monoclinic ZrO2 (P21/c), N(O)–Sc(Zr) center, charge +1, spin 1/2, on the O site with 3 Zr at a mean 2.09 Å, about C1 symmetry, nucleus: O with 3 Zr at 2.06 to 2.13 Å, 2.75 Å from the atom with the most spin
functional: DD-PBE0 on HSE06 geometries
isotropic ¹⁷O hyperfine coupling a: -8.14 MHz
axial ¹⁷O hyperfine coupling b (A∥ = a + 2b): -4.45 MHz
quadrupole coupling eQVzz/h of ¹⁷O: -0.84 MHz
net spin on the atom (in its Voronoi cell): 0.025 electrons

monoclinic HfO2, C(O)–Sc(Hf) center, charge +1, spin 1, on the O site with 3 Hf at a mean 2.08 Å, about C1 symmetry, nucleus: O with 4 Hf at 2.11 to 2.26 Å, 2.56 Å from the atom with the most spin
functional: DFT-HSE06
remark: the ground state is unsure
isotropic ¹⁷O hyperfine coupling a: -7.61 MHz
axial ¹⁷O hyperfine coupling b (A∥ = a + 2b): -2.18 MHz
net spin on the atom (in its Voronoi cell): 0.031 electrons
net s spin on the atom (in its PAW sphere): 0.002 electrons
net p spin on the atom (in its PAW sphere): 0.017 electrons

α-Al2O3 (R-3c), Cl on O's site next to Si on Al's site, charge +1, spin 1/2, about C1 symmetry, nucleus: O with 1 Si at 1.73 Å and 3 Al at 1.87 to 2.18 Å, 1.73 Å from the atom with the most spin
functional: DFT-HSE06
remark: this charge is never the stable one
isotropic ¹⁷O hyperfine coupling a: -71.6 MHz
axial ¹⁷O hyperfine coupling b (A∥ = a + 2b): -7.35 MHz
quadrupole coupling eQVzz/h of ¹⁷O: -3.35 MHz
field-gradient asymmetry η: 0.74
net spin on the atom (in its Voronoi cell): 0.048 electrons
net s spin on the atom (in its PAW sphere): 0.007 electrons